DFT results

1. *CH₃C(C)C(CH)CH₃ + *O → *CH₃C(C)C(C)CH₃ + *OH on Ru(101̄1): rev-vdW-DF2 C-H distance in the transition state (breaking bond) 1.48 Å, H-O distance in the transition state (forming bond) 1.30 Å, magnitude of the transition state's imaginary frequency (rigid slab) 1644 cm-1, net Bader charge on the adsorbate in the transition state -1.61 e, zero-point correction to the forward barrier -0.13 eV